* third transition state for Ga–As bond cleavage in Ga(OH)₂(H₂O)-AsH₂ (GaAs cluster model) by HCl in water, 3 further explicit waters, etchant at 1 mol/L, its parts already together, a path on which the metal first binds the new group; at this point: Ga-As breaks: B3LYP-D4/C-PCM Ga–As distance to the leaving group 3.078 Å, magnitude of the imaginary wavenumber 42 cm^-1